{"formula": "4H-SiC", "sg": "P63mc", "case": "Zr on C's site, 4H polytype, quasi-cubic (k) C site, charge +1, 1 unpaired electron, Zr relaxed off the site, no free-carrier scattering, averaged over directions", "xc": "r2SCAN + T-matrix and Boltzmann transport", "remark": "this method missed its lab check on dopants that give free carriers; the defect's scattering is probably a little low; leaves out scattering by the defect's spin or reorientation; rough, as it's largely extrapolated to long waves", "phonon heat conductivity for 1 × 10²¹ defects per cubic centimeter at 300 K [W/m-K]": 50.0}